Simulation summary

Calculations on LuCo3B2 (P6/mmm, #191) with LDA (remark: doubtful: it includes the strain energy of another functional's geometry) yield an E_form of -0.61 eV/atom.
Calculations on AlB2N2P (Cm, #8) (biaxially strained by -0.5% in the (001) plane) with PET-OMat-S+D3(BJ) (machine-learned potential) yield a mean atomic volume of 11.0 Å³/atom.